Relaxed structures from a DFT study of the reaction In-O-H* + ZrCl4 → In-O-ZrCl3* + HCl (next cycle's ligand exchange; following O-H* + InMe3 → O-InMe2* + CH4 and then O-InMe2* + H2O → O-InMe(OH)* + CH4 and then O-InMe(OH)* + H2O → O-In(OH)2* + CH4; the grafted In is bonded to one O and one OH of the surface) on α-cristobalite SiO2(101) with 4.9 single silanols per nm²

They can include metastable forms, forms that only their symmetry keeps from distorting, and reference structures, such as a clean host or a free molecule. Many lattices were held, and may come from another functional. Learned potentials proposed many of the starting structures, and made any amorphous part.

A slab (4 Cl, 17 H, 1 In, 66 O, 32 Si and 1 Zr atoms), relaxed in r2SCAN+rVV10 with the first 40 atoms held:
121
Lattice="12.8567 0 0 -2.0524 12.6918 0 0 0 27.5" pbc="T T F"
H 7.08 2.814 6
H 3.353 5.987 6
H -0.375 9.16 6
H 8.755 12.333 6
H 1.73 0.184 6.474
H 10.859 3.357 6.474
H 7.132 6.53 6.474
H 3.405 9.703 6.474
O 5.86 1.102 7.332
O 2.133 4.275 7.332
O 11.262 7.448 7.332
O 7.535 10.621 7.332
Si 6.589 2.542 7.355
Si 2.862 5.715 7.355
Si -0.866 8.888 7.355
Si 8.264 12.061 7.355
Si 2.254 0.294 7.843
O 9.266 0.518 7.774
Si 11.383 3.467 7.843
O 5.539 3.691 7.774
Si 7.656 6.64 7.843
O 1.812 6.864 7.774
Si 3.929 9.813 7.843
O 10.942 10.037 7.774
O 0 2.816 7.898
O 9.129 5.989 7.898
O 5.402 9.162 7.898
O 1.675 12.335 7.898
Si 5.232 0.017 8.345
O 2.383 1.84 8.29
Si 1.505 3.19 8.345
O 11.512 5.013 8.29
Si 10.634 6.363 8.345
O 7.785 8.186 8.29
Si 6.907 9.536 8.345
O 4.058 11.358 8.29
O 7.806 2.577 8.414
O 4.078 5.75 8.414
O 0.351 8.923 8.414
O 9.48 12.096 8.414
Si 9.1 1.718 8.848
O 10.409 2.668 8.869
Si 5.379 4.895 8.858
O 6.684 5.846 8.866
Si 1.647 8.068 8.856
O 2.959 9.012 8.866
Si 10.778 11.24 8.851
O -0.772 12.192 8.866
O 5.328 0.674 9.811
O 10.644 6.984 9.835
O 6.951 10.131 9.843
O 1.537 3.776 9.857
O 8.854 1.123 10.329
O 10.555 10.683 10.346
O 5.182 4.356 10.37
O 1.412 7.532 10.361
O 1.859 11.548 11.043
Si 4.63 0.294 11.203
O 0.06 2.107 11.255
Si 0.887 3.495 11.31
O 9.262 5.264 11.264
Si 10.019 6.699 11.296
O 5.608 8.362 11.275
Si 6.345 9.802 11.297
O 3.552 1.445 11.548
O 5.269 10.974 11.637
O -0.066 4.729 11.704
O 8.989 7.884 11.68
Si 9.396 1.283 11.844
Si 5.666 4.482 11.914
Si 1.929 7.698 11.888
Si 11.098 10.853 11.862
O 10.855 0.62 11.976
O 3.397 7.049 12.02
O -0.273 10.238 11.974
O 7.151 3.887 12.096
O 9.509 2.83 12.273
O 2.071 9.248 12.347
Si 1.257 10.65 12.273
O -1.643 12.406 12.308
O 5.773 0.308 12.362
Si 12.361 1.054 12.365
Si 8.702 4.229 12.388
O 5.699 6.006 12.449
O 11.203 6.71 12.392
Si 4.915 7.424 12.414
O 7.497 9.876 12.424
O 2.048 3.396 12.452
Si 3.401 2.562 12.703
Si 5.059 12.166 12.689
O 8.366 0.468 12.811
O 4.65 3.562 12.787
Si -0.335 5.883 12.812
Si 8.837 9.038 12.818
O 10.1 10.044 12.831
O 0.924 6.898 12.866
O 1.462 11.551 13.591
O 12.348 1.75 13.821
O 5.063 8.249 13.801
H 3.207 0.685 13.862
O 8.859 4.878 13.863
O 3.28 1.648 14.095
H 9.752 4.964 14.226
O 4.735 11.47 14.171
O -0.692 5.247 14.26
O 8.735 8.427 14.306
H 5.176 10.618 14.336
H 4.346 8.411 14.448
H 0.208 1.697 14.465
H 8.139 7.687 14.458
H -0.15 4.537 14.622
In 2.659 11.311 15.228
H 6.053 0.968 15.565
O 3.399 9.486 15.636
O 5.228 0.573 15.871
Cl 4.959 3.74 15.948
Cl 1.366 2.749 16.262
Zr 3.613 1.87 16.438
H 3.025 9.065 16.417
Cl 0.658 12.081 16.58
Cl 3.851 1.916 18.765

A slab (4 Cl, 17 H, 1 In, 66 O, 32 Si and 1 Zr atoms), relaxed in r2SCAN+rVV10 with the first 40 atoms held:
121
Lattice="12.8567 0 0 -2.0524 12.6918 0 0 0 27.5" pbc="T T F"
H 7.08 2.814 6
H 3.353 5.987 6
H -0.375 9.16 6
H 8.755 12.333 6
H 1.73 0.184 6.474
H 10.859 3.357 6.474
H 7.132 6.53 6.474
H 3.405 9.703 6.474
O 5.86 1.102 7.332
O 2.133 4.275 7.332
O 11.262 7.448 7.332
O 7.535 10.621 7.332
Si 6.589 2.542 7.355
Si 2.862 5.715 7.355
Si -0.866 8.888 7.355
Si 8.264 12.061 7.355
Si 2.254 0.294 7.843
O 9.266 0.518 7.774
Si 11.383 3.467 7.843
O 5.539 3.691 7.774
Si 7.656 6.64 7.843
O 1.812 6.864 7.774
Si 3.929 9.813 7.843
O 10.942 10.037 7.774
O 0 2.816 7.898
O 9.129 5.989 7.898
O 5.402 9.162 7.898
O 1.675 12.335 7.898
Si 5.232 0.017 8.345
O 2.383 1.84 8.29
Si 1.505 3.19 8.345
O 11.512 5.013 8.29
Si 10.634 6.363 8.345
O 7.785 8.186 8.29
Si 6.907 9.536 8.345
O 4.058 11.358 8.29
O 7.806 2.577 8.414
O 4.078 5.75 8.414
O 0.351 8.923 8.414
O 9.48 12.096 8.414
Si 9.103 1.719 8.847
Si 10.777 11.239 8.849
O 10.408 2.671 8.868
Si 5.378 4.894 8.861
O 6.684 5.845 8.866
Si 1.648 8.068 8.854
O 2.958 9.015 8.867
O -0.772 12.19 8.866
O 5.341 0.655 9.819
O 1.524 3.791 9.846
O 10.646 6.979 9.839
O 6.951 10.142 9.84
O 8.871 1.126 10.332
O 10.543 10.676 10.34
O 5.18 4.359 10.376
O 1.418 7.534 10.359
O 1.796 11.605 11.09
Si 4.615 0.329 11.21
O 0.019 2.156 11.26
Si 0.87 3.532 11.302
O 9.236 5.291 11.277
Si 10.015 6.714 11.302
O 5.583 8.393 11.263
Si 6.335 9.824 11.291
O 3.585 1.529 11.517
O 5.271 11.009 11.631
O -0.068 4.782 11.68
O 8.996 7.914 11.67
Si 9.404 1.304 11.848
Si 5.659 4.503 11.921
Si 1.928 7.722 11.884
Si 11.079 10.863 11.855
O 10.857 0.638 12.018
O 3.392 7.067 12.036
O -0.303 10.222 11.976
O 7.14 3.897 12.115
O 9.511 2.855 12.263
O 2.073 9.28 12.318
Si 1.215 10.658 12.291
O -1.64 12.422 12.27
O 5.741 0.302 12.392
Si 12.377 1.078 12.371
O 2.045 3.44 12.417
Si 8.691 4.244 12.395
O 5.711 6.036 12.43
O 11.181 6.71 12.417
Si 4.913 7.446 12.409
O 7.477 9.886 12.429
Si 3.388 2.614 12.703
Si 5.058 12.198 12.684
O 8.354 0.507 12.809
O 4.643 3.613 12.825
Si -0.33 5.911 12.816
Si 8.826 9.057 12.816
O 10.069 10.085 12.838
O 0.909 6.95 12.865
O 1.382 11.507 13.653
H 3.235 0.672 13.814
O 12.498 1.783 13.815
O 5.07 8.269 13.796
O 8.851 4.872 13.882
O 3.268 1.635 14.043
H 9.745 4.953 14.239
O 4.77 11.475 14.172
O -0.632 5.257 14.265
O 8.725 8.434 14.3
H 5.232 10.627 14.304
H 8.174 7.657 14.436
H 4.343 8.409 14.44
H 0.066 1.346 14.569
H 0.04 4.696 14.671
In 2.751 11.276 15.149
Cl 2.651 4.063 15.635
O 3.343 9.404 15.555
Cl 5.923 3.053 15.762
O 4.509 0.272 16.149
Zr 3.341 1.791 16.346
H 2.912 8.977 16.302
Cl 1.228 0.653 16.406
H 6.577 2.136 16.379
Cl 3.734 2.291 18.624

A slab (4 Cl, 17 H, 1 In, 66 O, 32 Si and 1 Zr atoms), relaxed in r2SCAN+rVV10 with the first 40 atoms held:
121
Lattice="12.8567 0 0 -2.0524 12.6918 0 0 0 27.5" pbc="T T F"
H 7.08 2.814 6
H 3.353 5.987 6
H -0.375 9.16 6
H 8.755 12.333 6
H 1.73 0.184 6.474
H 10.859 3.357 6.474
H 7.132 6.53 6.474
H 3.405 9.703 6.474
O 5.86 1.102 7.332
O 2.133 4.275 7.332
O 11.262 7.448 7.332
O 7.535 10.621 7.332
Si 6.589 2.542 7.355
Si 2.862 5.715 7.355
Si -0.866 8.888 7.355
Si 8.264 12.061 7.355
Si 2.254 0.294 7.843
O 9.266 0.518 7.774
Si 11.383 3.467 7.843
O 5.539 3.691 7.774
Si 7.656 6.64 7.843
O 1.812 6.864 7.774
Si 3.929 9.813 7.843
O 10.942 10.037 7.774
O 0 2.816 7.898
O 9.129 5.989 7.898
O 5.402 9.162 7.898
O 1.675 12.335 7.898
Si 5.232 0.017 8.345
O 2.383 1.84 8.29
Si 1.505 3.19 8.345
O 11.512 5.013 8.29
Si 10.634 6.363 8.345
O 7.785 8.186 8.29
Si 6.907 9.536 8.345
O 4.058 11.358 8.29
O 7.806 2.577 8.414
O 4.078 5.75 8.414
O 0.351 8.923 8.414
O 9.48 12.096 8.414
Si 9.1 1.718 8.849
Si 10.777 11.239 8.85
O 10.409 2.667 8.868
Si 5.379 4.896 8.859
O 6.684 5.846 8.866
Si 1.647 8.069 8.854
O 2.96 9.012 8.867
O -0.773 12.192 8.866
O 5.332 0.676 9.809
O 10.649 6.983 9.835
O 6.953 10.131 9.844
O 1.531 3.771 9.86
O 8.854 1.128 10.333
O 10.552 10.673 10.341
O 5.182 4.365 10.374
O 1.409 7.533 10.359
O 1.851 11.554 11.033
Si 4.628 0.297 11.198
O 0.051 2.115 11.281
Si 0.884 3.499 11.317
O 9.266 5.259 11.259
Si 10.02 6.696 11.293
O 5.61 8.365 11.277
Si 6.35 9.804 11.299
O 3.553 1.454 11.537
O 5.273 10.975 11.637
O -0.06 4.741 11.709
O 8.988 7.879 11.673
Si 9.39 1.284 11.851
Si 5.663 4.491 11.919
Si 1.928 7.707 11.883
Si 11.095 10.849 11.856
O 10.846 0.618 11.986
O 3.394 7.053 12.013
O -0.276 10.234 11.966
O 7.149 3.9 12.103
O 9.502 2.831 12.285
O 2.073 9.257 12.338
Si 1.252 10.655 12.263
O -1.645 12.404 12.288
O 5.766 0.304 12.361
Si 12.353 1.047 12.378
Si 8.701 4.234 12.389
O 11.198 6.707 12.396
Si 4.91 7.432 12.414
O 7.5 9.872 12.428
O 2.046 3.396 12.457
O 5.693 6.014 12.461
Si 3.403 2.564 12.698
Si 5.053 12.163 12.691
O 8.356 0.47 12.814
O 4.647 3.568 12.788
Si -0.332 5.895 12.817
Si 8.84 9.028 12.816
O 10.097 10.042 12.828
O 0.924 6.914 12.868
O 1.454 11.561 13.578
O 5.036 8.27 13.796
H 3.214 0.68 13.851
O 12.324 1.689 13.856
O 8.863 4.897 13.861
O 3.288 1.643 14.085
H 9.754 4.944 14.233
O 4.724 11.459 14.168
O -0.676 5.266 14.27
O 8.74 8.401 14.298
H 5.16 10.602 14.322
H 0.242 1.792 14.425
H 8.287 7.56 14.413
H 4.317 8.396 14.445
H -0.066 4.649 14.691
In 2.64 11.32 15.223
H 6.065 0.947 15.601
O 3.348 9.49 15.653
O 5.226 0.565 15.884
Cl 5.052 3.697 15.939
Cl 1.419 2.886 16.188
Zr 3.618 1.89 16.418
H 2.907 9.064 16.395
Cl 0.616 12.132 16.538
Cl 3.788 1.945 18.75

A slab (4 Cl, 17 H, 1 In, 66 O, 32 Si and 1 Zr atoms), relaxed in r2SCAN+rVV10 with the first 40 atoms held:
121
Lattice="12.8567 0 0 -2.0524 12.6918 0 0 0 27.5" pbc="T T F"
H 7.08 2.814 6
H 3.353 5.987 6
H -0.375 9.16 6
H 8.755 12.333 6
H 1.73 0.184 6.474
H 10.859 3.357 6.474
H 7.132 6.53 6.474
H 3.405 9.703 6.474
O 5.86 1.102 7.332
O 2.133 4.275 7.332
O 11.262 7.448 7.332
O 7.535 10.621 7.332
Si 6.589 2.542 7.355
Si 2.862 5.715 7.355
Si -0.866 8.888 7.355
Si 8.264 12.061 7.355
Si 2.254 0.294 7.843
O 9.266 0.518 7.774
Si 11.383 3.467 7.843
O 5.539 3.691 7.774
Si 7.656 6.64 7.843
O 1.812 6.864 7.774
Si 3.929 9.813 7.843
O 10.942 10.037 7.774
O 0 2.816 7.898
O 9.129 5.989 7.898
O 5.402 9.162 7.898
O 1.675 12.335 7.898
Si 5.232 0.017 8.345
O 2.383 1.84 8.29
Si 1.505 3.19 8.345
O 11.512 5.013 8.29
Si 10.634 6.363 8.345
O 7.785 8.186 8.29
Si 6.907 9.536 8.345
O 4.058 11.358 8.29
O 7.806 2.577 8.414
O 4.078 5.75 8.414
O 0.351 8.923 8.414
O 9.48 12.096 8.414
Si 9.109 1.72 8.848
Si 10.777 11.236 8.846
O 10.41 2.676 8.868
Si 5.379 4.895 8.859
O 6.684 5.846 8.866
Si 1.648 8.065 8.851
O 2.956 9.015 8.866
O -0.777 12.194 8.867
O 5.265 0.685 9.819
O 1.519 3.826 9.828
O 10.65 7 9.829
O 6.947 10.138 9.841
O 8.944 1.125 10.345
O 1.43 7.477 10.339
O 10.544 10.635 10.322
O 5.189 4.351 10.371
O 1.832 11.593 11.102
Si 4.606 0.335 11.25
O 0.119 2.149 11.285
Si 0.891 3.573 11.287
O 9.277 5.297 11.266
Si 10.024 6.735 11.291
O 5.583 8.41 11.298
Si 6.344 9.835 11.303
O 5.295 11.028 11.644
O 3.561 1.494 11.682
O -0.113 4.766 11.676
O 8.989 7.916 11.667
Si -1.729 10.802 11.821
Si 9.457 1.322 11.867
Si 5.709 4.499 11.903
Si 1.965 7.67 11.855
O -0.257 10.162 11.916
O 3.427 7.009 12.015
O 10.919 0.682 12.118
O 7.187 3.881 12.07
O 2.126 9.226 12.247
O -1.6 12.369 12.203
O 9.563 2.875 12.27
Si 1.261 10.602 12.278
O 5.793 0.349 12.367
Si 12.477 1.044 12.354
O 2.095 3.57 12.371
Si 8.724 4.257 12.384
O 5.773 6.033 12.402
O 11.203 6.76 12.394
Si 4.935 7.421 12.422
O 7.505 9.909 12.422
Si 3.396 2.698 12.744
Si 5.087 12.223 12.692
O 8.4 0.523 12.811
O 4.709 3.608 12.823
Si -0.338 5.922 12.797
Si 8.841 9.062 12.813
O 10.118 10.05 12.829
O 0.948 6.9 12.85
O 1.397 11.378 13.653
O -0.033 1.716 13.808
O 8.846 4.891 13.867
O 5.091 8.154 13.853
O 3.054 2.069 14.248
H 9.728 5.048 14.228
O -0.69 5.283 14.246
O 4.771 11.582 14.19
H 2.087 1.933 14.317
O 8.727 8.453 14.302
H 4.373 8.495 14.424
H 8.02 7.827 14.488
H 5.226 10.767 14.452
H 12.552 1.273 14.618
H -0.06 4.707 14.69
In 2.657 11.453 15.211
H 6.061 1.151 15.31
O 3.524 9.674 15.647
O 5.245 0.779 15.664
Cl 5.036 3.965 15.986
H 3.142 9.22 16.405
Zr 3.777 2.046 16.527
Cl 1.485 2.791 16.708
Cl 0.812 12.243 16.714
Cl 4.348 1.977 18.797

A slab (4 Cl, 17 H, 1 In, 66 O, 32 Si and 1 Zr atoms), relaxed in r2SCAN+rVV10 with the first 40 atoms held:
121
Lattice="12.8567 0 0 -2.0524 12.6918 0 0 0 27.5" pbc="T T F"
H 7.08 2.814 6
H 3.353 5.987 6
H -0.375 9.16 6
H 8.755 12.333 6
H 1.73 0.184 6.474
H 10.859 3.357 6.474
H 7.132 6.53 6.474
H 3.405 9.703 6.474
O 5.86 1.102 7.332
O 2.133 4.275 7.332
O 11.262 7.448 7.332
O 7.535 10.621 7.332
Si 6.589 2.542 7.355
Si 2.862 5.715 7.355
Si -0.866 8.888 7.355
Si 8.264 12.061 7.355
Si 2.254 0.294 7.843
O 9.266 0.518 7.774
Si 11.383 3.467 7.843
O 5.539 3.691 7.774
Si 7.656 6.64 7.843
O 1.812 6.864 7.774
Si 3.929 9.813 7.843
O 10.942 10.037 7.774
O 0 2.816 7.898
O 9.129 5.989 7.898
O 5.402 9.162 7.898
O 1.675 12.335 7.898
Si 5.232 0.017 8.345
O 2.383 1.84 8.29
Si 1.505 3.19 8.345
O 11.512 5.013 8.29
Si 10.634 6.363 8.345
O 7.785 8.186 8.29
Si 6.907 9.536 8.345
O 4.058 11.358 8.29
O 7.806 2.577 8.414
O 4.078 5.75 8.414
O 0.351 8.923 8.414
O 9.48 12.096 8.414
Si 9.101 1.719 8.848
O 10.409 2.668 8.868
Si 5.379 4.896 8.857
O 6.685 5.845 8.865
Si 1.648 8.069 8.853
O 2.96 9.013 8.867
Si 10.777 11.239 8.851
O -0.774 12.192 8.866
O 5.313 0.679 9.81
O 6.948 10.137 9.841
O 1.553 3.775 9.852
O 10.653 6.96 9.85
O 8.855 1.139 10.335
O 10.552 10.666 10.339
O 5.173 4.366 10.37
O 1.415 7.531 10.359
O 1.834 11.574 11.056
Si 4.615 0.316 11.209
O 0.023 2.149 11.269
Si 0.885 3.516 11.296
O 9.234 5.258 11.27
Si 10.015 6.679 11.308
O 5.587 8.383 11.271
Si 6.338 9.816 11.295
O 3.549 1.48 11.557
O -0.058 4.774 11.638
O 5.272 10.994 11.639
O 9.007 7.882 11.687
Si 9.389 1.293 11.853
Si 5.654 4.502 11.914
Si 1.931 7.716 11.882
Si 11.092 10.852 11.855
O 10.846 0.629 11.99
O 3.392 7.054 12.03
O -0.28 10.235 11.974
O 7.126 3.873 12.093
O 9.503 2.84 12.302
O 2.075 9.265 12.33
Si 1.246 10.662 12.283
O -1.656 12.412 12.267
O 5.764 0.323 12.361
Si 12.361 1.06 12.363
O 2.029 3.421 12.448
Si 8.669 4.228 12.395
O 5.714 6.031 12.437
O 11.172 6.638 12.441
Si 4.911 7.439 12.413
O 7.493 9.87 12.419
Si 3.388 2.6 12.709
Si 5.048 12.181 12.693
O 8.355 0.485 12.815
O 4.618 3.62 12.795
Si -0.309 5.876 12.799
Si 8.836 9.04 12.819
O 10.095 10.049 12.832
O 0.914 6.93 12.864
O 1.435 11.548 13.607
O 5.054 8.255 13.807
H 3.122 0.767 13.927
O 12.521 1.621 13.87
O 8.784 4.882 13.873
O 3.311 1.716 14.117
H 12.299 2.532 14.088
H 9.657 5.04 14.247
O -0.544 5.131 14.226
O 4.722 11.497 14.173
O 8.726 8.431 14.308
H 4.32 8.452 14.422
H 5.165 10.655 14.365
H 8.077 7.739 14.472
H 0.214 4.914 14.784
In 2.628 11.397 15.251
H 6.155 0.95 15.599
O 3.359 9.561 15.643
O 5.297 0.612 15.882
Cl 5.429 3.651 15.894
Cl 1.781 3.403 16.187
Zr 3.768 2.053 16.41
H 3.018 9.147 16.441
Cl 0.644 12.341 16.55
Cl 3.945 2.081 18.744

A slab (4 Cl, 17 H, 1 In, 66 O, 32 Si and 1 Zr atoms), relaxed in r2SCAN+rVV10 with the first 40 atoms held:
121
Lattice="12.8567 0 0 -2.0524 12.6918 0 0 0 27.5" pbc="T T F"
H 7.08 2.814 6
H 3.353 5.987 6
H -0.375 9.16 6
H 8.755 12.333 6
H 1.73 0.184 6.474
H 10.859 3.357 6.474
H 7.132 6.53 6.474
H 3.405 9.703 6.474
O 5.86 1.102 7.332
O 2.133 4.275 7.332
O 11.262 7.448 7.332
O 7.535 10.621 7.332
Si 6.589 2.542 7.355
Si 2.862 5.715 7.355
Si -0.866 8.888 7.355
Si 8.264 12.061 7.355
Si 2.254 0.294 7.843
O 9.266 0.518 7.774
Si 11.383 3.467 7.843
O 5.539 3.691 7.774
Si 7.656 6.64 7.843
O 1.812 6.864 7.774
Si 3.929 9.813 7.843
O 10.942 10.037 7.774
O 0 2.816 7.898
O 9.129 5.989 7.898
O 5.402 9.162 7.898
O 1.675 12.335 7.898
Si 5.232 0.017 8.345
O 2.383 1.84 8.29
Si 1.505 3.19 8.345
O 11.512 5.013 8.29
Si 10.634 6.363 8.345
O 7.785 8.186 8.29
Si 6.907 9.536 8.345
O 4.058 11.358 8.29
O 7.806 2.577 8.414
O 4.078 5.75 8.414
O 0.351 8.923 8.414
O 9.48 12.096 8.414
Si 9.1 1.718 8.849
O 10.409 2.667 8.869
Si 5.38 4.896 8.858
O 6.685 5.846 8.866
Si 1.647 8.069 8.854
O 2.96 9.012 8.867
Si 10.778 11.24 8.85
O -0.772 12.192 8.866
O 5.33 0.674 9.81
O 10.647 6.982 9.835
O 6.955 10.133 9.843
O 1.533 3.773 9.86
O 8.854 1.127 10.333
O 10.554 10.676 10.342
O 5.181 4.365 10.373
O 1.407 7.534 10.36
O 1.85 11.553 11.038
Si 4.627 0.296 11.2
O 0.048 2.116 11.27
Si 0.883 3.499 11.314
O 9.263 5.263 11.264
Si 10.02 6.698 11.295
O 5.609 8.366 11.273
Si 6.349 9.805 11.297
O 3.552 1.452 11.54
O 5.273 10.977 11.634
O -0.061 4.74 11.707
O 8.99 7.883 11.674
Si 9.388 1.285 11.851
Si 5.661 4.493 11.918
Si 1.927 7.706 11.883
Si 11.094 10.853 11.858
O 10.845 0.622 11.989
O 3.394 7.054 12.011
O -0.277 10.238 11.973
O 7.146 3.9 12.105
O 9.499 2.832 12.283
O 2.07 9.255 12.34
Si 1.251 10.655 12.27
O -1.646 12.409 12.289
O 5.766 0.305 12.362
Si 12.353 1.052 12.374
Si 8.698 4.234 12.391
O 11.199 6.709 12.395
Si 4.909 7.434 12.411
O 7.497 9.873 12.428
O 2.042 3.392 12.456
O 5.691 6.016 12.459
Si 3.401 2.564 12.699
Si 5.052 12.163 12.691
O 8.354 0.472 12.814
O 4.643 3.571 12.785
Si -0.333 5.893 12.816
Si 8.839 9.034 12.817
O 10.094 10.049 12.83
O 0.924 6.911 12.868
O 1.456 11.559 13.586
O 12.336 1.709 13.847
O 5.038 8.276 13.791
H 3.218 0.683 13.859
O 8.86 4.892 13.865
O 3.29 1.647 14.089
H 9.751 4.946 14.235
O 4.727 11.454 14.166
O -0.682 5.261 14.267
O 8.741 8.408 14.299
H 5.157 10.592 14.311
H 0.248 1.76 14.428
H 8.265 7.58 14.42
H 4.322 8.398 14.445
H -0.091 4.616 14.671
In 2.647 11.317 15.229
H 6.077 0.948 15.576
O 3.356 9.482 15.645
O 5.238 0.572 15.868
Cl 5.025 3.734 15.927
Cl 1.42 2.847 16.225
Zr 3.638 1.895 16.422
H 2.924 9.048 16.387
Cl 0.644 12.124 16.563
Cl 3.862 1.943 18.75

A slab (17 H, 1 In, 66 O and 32 Si atoms), relaxed in r2SCAN+rVV10 with the first 40 atoms held:
116
Lattice="12.8567 0 0 -2.0524 12.6918 0 0 0 27.5" pbc="T T F"
H 7.08 2.814 6
H 3.353 5.987 6
H -0.375 9.16 6
H 8.755 12.333 6
H 1.73 0.184 6.474
H 10.859 3.357 6.474
H 7.132 6.53 6.474
H 3.405 9.703 6.474
O 5.86 1.102 7.332
O 2.133 4.275 7.332
O 11.262 7.448 7.332
O 7.535 10.621 7.332
Si 6.589 2.542 7.355
Si 2.862 5.715 7.355
Si -0.866 8.888 7.355
Si 8.264 12.061 7.355
Si 2.254 0.294 7.843
O 9.266 0.518 7.774
Si 11.383 3.467 7.843
O 5.539 3.691 7.774
Si 7.656 6.64 7.843
O 1.812 6.864 7.774
Si 3.929 9.813 7.843
O 10.942 10.037 7.774
O 0 2.816 7.898
O 9.129 5.989 7.898
O 5.402 9.162 7.898
O 1.675 12.335 7.898
Si 5.232 0.017 8.345
O 2.383 1.84 8.29
Si 1.505 3.19 8.345
O 11.512 5.013 8.29
Si 10.634 6.363 8.345
O 7.785 8.186 8.29
Si 6.907 9.536 8.345
O 4.058 11.358 8.29
O 7.806 2.577 8.414
O 4.078 5.75 8.414
O 0.351 8.923 8.414
O 9.48 12.096 8.414
Si 1.645 8.064 8.85
Si 10.775 11.237 8.847
Si 9.109 1.721 8.85
O 10.409 2.677 8.867
Si 5.378 4.897 8.863
O 6.685 5.845 8.864
O 2.954 9.015 8.868
O -0.774 12.188 8.866
O 5.252 0.629 9.848
O 1.544 3.824 9.826
O 10.656 7.006 9.823
O 6.984 10.143 9.834
O 1.405 7.471 10.332
O 10.514 10.655 10.325
O 8.937 1.147 10.354
O 5.184 4.387 10.388
O 0.109 2.128 11.224
O 9.227 5.313 11.226
O 5.521 8.442 11.221
O 1.726 11.639 11.221
Si 4.571 0.352 11.288
Si 0.888 3.549 11.271
Si 9.998 6.739 11.267
Si 6.323 9.845 11.266
O -0.143 4.744 11.614
O 8.969 7.929 11.628
O 5.296 11.07 11.554
O 3.613 1.578 11.691
Si 11.054 10.831 11.839
Si 9.431 1.357 11.883
Si 5.649 4.568 11.935
Si 1.903 7.666 11.857
O 3.376 7.032 12.034
O -0.351 10.146 11.952
O 10.898 0.753 12.149
O 7.13 3.961 12.14
O 2.043 9.225 12.247
O -1.636 12.391 12.226
O 9.491 2.912 12.295
Si 1.155 10.587 12.338
O 5.749 0.284 12.427
Si 12.465 1.087 12.37
O 2.041 3.556 12.401
Si 8.681 4.308 12.381
O 5.732 6.115 12.417
O 11.163 6.74 12.387
Si 4.883 7.494 12.381
O 7.433 9.871 12.439
Si 5.089 12.208 12.661
O 8.369 0.536 12.809
Si 3.364 2.722 12.825
Si -0.382 5.872 12.752
O 0.887 6.875 12.84
Si 8.79 9.042 12.8
O 10.016 10.093 12.829
O 4.632 3.728 12.866
O 5.005 8.377 13.741
O -0.137 1.756 13.834
O 8.891 5.009 13.837
O 1.26 11.235 13.789
H 5.243 10.498 14.136
O 4.859 11.398 14.113
H 0.771 1.699 14.171
H 9.803 5.048 14.162
O -0.73 5.158 14.175
O 3.008 2.093 14.265
H -0.365 4.277 14.327
H 8.447 7.419 14.292
O 8.68 8.354 14.255
H 4.316 8.465 14.434
H 3.642 1.541 14.781
In 2.822 11.298 15.041
O 4.65 0.469 15.745
O 3.403 9.468 15.676
H 2.696 8.979 16.108
H 5.378 0.819 16.268

A slab (3 Cl, 16 H, 1 In, 66 O, 32 Si and 1 Zr atoms), relaxed in r2SCAN+rVV10 with the first 40 atoms held:
119
Lattice="12.8567 0 0 -2.0524 12.6918 0 0 0 27.5" pbc="T T F"
H 7.08 2.814 6
H 3.353 5.987 6
H -0.375 9.16 6
H 8.755 12.333 6
H 1.73 0.184 6.474
H 10.859 3.357 6.474
H 7.132 6.53 6.474
H 3.405 9.703 6.474
O 5.86 1.102 7.332
O 2.133 4.275 7.332
O 11.262 7.448 7.332
O 7.535 10.621 7.332
Si 6.589 2.542 7.355
Si 2.862 5.715 7.355
Si -0.866 8.888 7.355
Si 8.264 12.061 7.355
Si 2.254 0.294 7.843
O 9.266 0.518 7.774
Si 11.383 3.467 7.843
O 5.539 3.691 7.774
Si 7.656 6.64 7.843
O 1.812 6.864 7.774
Si 3.929 9.813 7.843
O 10.942 10.037 7.774
O 0 2.816 7.898
O 9.129 5.989 7.898
O 5.402 9.162 7.898
O 1.675 12.335 7.898
Si 5.232 0.017 8.345
O 2.383 1.84 8.29
Si 1.505 3.19 8.345
O 11.512 5.013 8.29
Si 10.634 6.363 8.345
O 7.785 8.186 8.29
Si 6.907 9.536 8.345
O 4.058 11.358 8.29
O 7.806 2.577 8.414
O 4.078 5.75 8.414
O 0.351 8.923 8.414
O 9.48 12.096 8.414
Si 10.775 11.235 8.85
Si 9.11 1.721 8.851
O 10.408 2.678 8.866
Si 5.378 4.891 8.854
O 6.677 5.852 8.866
Si 1.652 8.067 8.851
O 2.958 9.021 8.865
O -0.775 12.187 8.867
O 5.246 0.667 9.829
O 1.506 3.834 9.824
O 10.692 7.007 9.817
O 6.912 10.16 9.838
O 5.193 4.306 10.35
O 1.485 7.487 10.349
O 10.513 10.634 10.322
O 8.947 1.142 10.353
O 9.196 5.343 11.192
Si 9.996 6.751 11.241
O 1.743 11.671 11.183
Si 4.552 0.403 11.266
O 0.12 2.157 11.288
Si 0.878 3.59 11.291
O 5.51 8.515 11.345
Si 6.303 9.929 11.305
O 8.977 7.968 11.537
O -0.145 4.792 11.647
O 3.56 1.604 11.668
O 5.29 11.133 11.676
Si 11.076 10.811 11.831
Si 9.464 1.376 11.873
Si 5.689 4.481 11.883
Si 1.943 7.722 11.885
O -0.316 10.15 11.925
O 10.912 0.734 12.143
O 7.174 3.891 12.1
O 3.415 7.094 12.147
O 9.577 2.942 12.237
O -1.633 12.374 12.196
Si 8.714 4.301 12.342
O 5.797 6.053 12.267
O 2.091 9.286 12.252
Si 1.178 10.634 12.315
O 5.73 0.387 12.399
Si 12.477 1.072 12.396
O 2.068 3.64 12.378
O 11.124 6.752 12.396
Si 4.959 7.412 12.388
O 7.471 9.942 12.42
Si 8.79 9.046 12.734
Si 5.062 12.332 12.727
O 8.375 0.626 12.824
Si 3.349 2.751 12.814
O 4.671 3.693 12.848
Si -0.379 5.943 12.769
O 0.875 6.958 12.819
O 10.064 10.032 12.832
O 1.25 11.335 13.74
O 8.926 5.004 13.799
O -0.145 1.661 13.884
O 5.254 8.046 13.916
H 6.173 8.372 14.028
O 8.429 8.255 14.106
H 0.77 1.696 14.202
O 2.952 2.141 14.244
H 9.809 4.914 14.185
O -0.72 5.31 14.225
H 8.77 7.358 14.218
O 4.743 11.711 14.235
H -0.032 4.841 14.706
H 5.409 11.16 14.733
H 3.572 1.66 14.849
In 2.689 11.53 15.103
Cl 3.136 6.345 15.341
O 4.452 0.663 15.863
O 3.063 9.724 15.899
Zr 4.296 8.336 16.026
Cl 6.307 9.845 15.984
H 5.122 0.997 16.464
Cl 4.582 7.801 18.302
